First-principles data

compound, system, method, remark, "log10(r_net / s⁻¹) per site at 150 °C, competing reactions neglected", "log10(r_net / s⁻¹) per site at 250 °C, competing reactions neglected", "log10(r_net / s⁻¹) per site at 350 °C, competing reactions neglected", "log10(r_net / s⁻¹) per site at 450 °C, competing reactions neglected"
amorphous SiO2 with 4.1 OH/nm², "reaction O-H* + SiPh(OMe)3 → O-SiPh(OMe)2* + MeOH (SiPh(OMe)3 = trimethoxy(phenyl)silane), 1.45 nm² supercell, gas pressure 10 Pa", transition-state theory on HSE06-D3(BJ)//r2SCAN+rVV10, r2SCAN+rVV10 missed its lab check on sticking probabilities; one patch of a glass that a learned potential made; the slab has a lower form, -6.1, -4.0, -4.2, -4.3